Simulation summary

Task: estimate the BEEF-vdW result for the Au3 Ga2 Pd3 (10-10) surface (#189) (18.3 Å film).
Answer: work function Φ 4.96 eV

Task: estimate the PBEsol+SOC result for a (0001) film of Pd1 Rh1 (about 9 Å thick ({0001} on the underlying hexagonal axes), with Li for the outermost Pd).
Answer: work function Φ 3.58 eV

Q: What does SOGGA give for the (100) surface of Ti3Ta (Imm2) (4.2 Å film)?
A: The work function Φ is 3.52 eV.

Q: What does HSE06 give for the Ag9 Cu1 (1 0 1) surface (#123) (11.3 Å film)?
A: The work function Φ is 4.04 eV.

Task: estimate the PBEsol result for the (001) surface of LaNiGe2 (Pnma) (15.7 Å film).
Answer: work function Φ 3.83 eV

Q: What does r2SCAN+SOC give for the Li1 S2 Sn1 (11-20) surface (#166) (9.4 Å film)?
A: The work function Φ is 4.65 eV.

Q: What does HISS give for the ordered Zr2Ge0.5Si0.5 (1 0 1) surface (#124) (6.2 Å film)?
A: The work function Φ is 3.24 eV.

Task: estimate the LDA result for the (100) surface of IrRh2Zn (I4/mmm) (3.8 Å film).
Answer: work function Φ 5.28 eV

Q: What does PBEsol give for the (001) surface of Au2Al (Pnma) (13.3 Å film)?
A: The work function Φ is 4.92 eV.

Task: estimate the PBEsol result for the orthorhombic nickel germanide (0 0 1) surface (#62) (11.5 Å film).
Answer: work function Φ 4.47 eV

Q: What does LDA give for the (100) surface of ZrTiCu (P4/nmm) (4.6 Å film)?
A: The work function Φ is 3.84 eV.

Task: estimate the r2SCAN result for the Al4 Ga4 Mg5 (1 1 0) surface (#87) (7.7 Å film).
Answer: work function Φ 3.82 eV